DFT results

- FeBi3O7 [P2_1], at a temperature of 300 K: r2SCAN+U frequency below which heat is carried in 100 nm grains (50%) 42 cm-1, frequency below which heat is carried in 100 nm grains (90%) 192 cm-1